compound & case & theory & remark & trap energy ET − EV for the +3/+1 transition, with respect to the a-Hf0.5Zr0.5O2 valence band [eV] \\
\hline
an O vacancy with added H near the interface of amorphous Hf0.5Zr0.5O2 on amorphous SiO2 & 1.2 Å into the amorphous Hf0.5Zr0.5O2 from interface 1 & DFT-HSE06 & one site in one model; the passivant doesn't stay bonded at the defect; includes a wider rearrangement of the stack; this method missed its lab check & 3.16 \\